Q: What does rVV10 give for ordered Sn0.75Si0.25 (No. 122)?
A: The volume is 26 Å³ per atom.

Q: What does LDA give for CdMg4S4Te (No. 87)?
A: The mean electron mass is 0.31 electron masses.

Q: What does DD-PBE0 give for thionyl fluoride (SOF2) (No. 14) (under 1 GPa pressure)?
A: The computed smallest direct gap is 9.385 eV.

Task: estimate the LDA result for C10H10F6IN2P (No. 12) (-1% biaxial strain parallel to (100)).
Answer: hole mass (harmonic mean over directions) 1.666 m_e

Task: estimate the r²SCAN result for Sc6O6SeS2 (P-31m).
Answer: elastic constant C13 94.54 GPa, elastic constant C33 247.4 GPa, elastic constant C44 93.80 GPa, Poisson's ratio (Hill average) 0.271, longitudinal speed of sound in a polycrystal 7.832 km/s and transverse speed of sound in a polycrystal 4.388 km/s

Q: What does SevenNet-0 (machine-learned potential) give for Hf3S (No. 182) (remark: doubtful: it relaxed to a cell whose proportions differ from the given one's by over 8%)?
A: The elastic constant C11 is 115.3 GPa, the elastic constant C12 is 142.3 GPa, the elastic constant C13 is 112.8 GPa, the elastic constant C33 is 195.8 GPa and the elastic constant C44 is 19.81 GPa.

Task: estimate the GGA-PBEsol result for In2MgN4Zr (No. 25).
Answer: hole mass (harmonic mean over directions) 0.755 m_e, shear modulus (Hill average) 58.74 GPa, Young's modulus (Hill average) 155.4 GPa, Poisson's ratio (Hill average) 0.323 and longitudinal speed of sound in a polycrystal 6.151 km/s

Q: What does LDA give for Li2ReI6 (P-31m) (remark: not the ground state)?
A: The largest spin moment on one atom is 1.883 μB.

Task: estimate the r²SCAN result for CdHgMgTe4Zn (No. 25).
Answer: volume 33 Å³ per atom

Q: What does HSE06+D3(BJ) give for Mo2S8TaTi (No. 187) (uniaxial strain ∥ [1-100]: +1.6%, transverse dimensions constant)?
A: The density of states within about 0.4 eV of the Fermi level is 0.201 states/eV per atom.

Task: estimate the r2SCAN+rVV10 result for MnS6F2 (C2/m).
Answer: volume 18 Å³ per atom

Task: estimate the r²SCAN result for Cd2HgTe5Zn2 (No. 160) (ordering with R3m symmetry, 10% of pairs unlike).
Answer: energy of formation -0.5 eV per atom

Q: What does evGW0@PBEsol give for Ga2B3N5 (Cm) (-1.5% biaxial strain in the (010) plane)?
A: The computed smallest direct gap is 5.266 eV.

Q: What does GGA-PBEsol give for In4Ni (No. 229)?
A: The energy of formation is 0.0 eV per atom.

Q: What does Stillinger-Weber (force field) give for Cd3Zn3SSe5 (Cm)?
A: The lowest optical phonon at the zone centre (negative if imaginary) is 63.91 cm⁻¹.

Task: estimate the optB88-vdW+SOC result for Be5Fe (No. 216) (+3% uniaxial deformation along [001]).
Answer: net moment 0.2 μB per atom